First-principles data

[r²SCAN] RhPd2Al4 (space group Cmmm): reflectance at a wavelength of 450 nm = 40 %, reflectance at a wavelength of 550 nm = 58 %, reflectance at a wavelength of 633 nm = 62 %, reflectance at a wavelength of 650 nm = 63 %